According to r²SCAN, Fe3Al3Ge2 (space group P-1, no. 2) has an incompressibility of 109 GPa. At the r²SCAN level, LiMgPtGe (space group F-43m) shows an average volume per atom of 15 Å^3/atom.